[N12-SX] Ge2Si3 (C2/c): computed smallest valence-to-conduction band gap at the same k-point = 2.026 eV
[r2SCAN+rVV10] Na3Ca2TaO6 (Fddd, no. 70), (001)-oriented surface, 14.6 Å thin film: computed smallest valence-to-conduction band gap at the same k-point = 3.104 eV
[DFT-HSE06] PbRuTeO6 (P312, no. 149), (11-20)-oriented surface, 5.3 Å thin film: computed smallest valence-to-conduction band gap at the same k-point = 1.566 eV, maximum local spin moment = 0.000 Bohr magnetons
[HISS+SOC] Ba3Se2Po (P-3m1, no. 164), (10-10)-oriented surface, 12.3 Å thin film: computed smallest valence-to-conduction band gap at the same k-point = 1.800 eV
[DFT-HSE06] CdSn7O8 (Pmm2, no. 25), isolated sheet, N = 2 layers: computed smallest valence-to-conduction band gap at the same k-point = 0.724 eV
[sX-LDA] Ge4SSe3 (P21/m), sheet, 2 layers: computed smallest valence-to-conduction band gap at the same k-point = 1.510 eV
[N12-SX] HgZn2SSe2 (I-4m2, no. 119), (100)-oriented surface, 4.0 Å thin film: computed smallest valence-to-conduction band gap at the same k-point = 2.534 eV
[DFT-HSE06] ZnCN2 (I-42d), (110) surface, 12.4 Å film: computed smallest valence-to-conduction band gap at the same k-point = 4.826 eV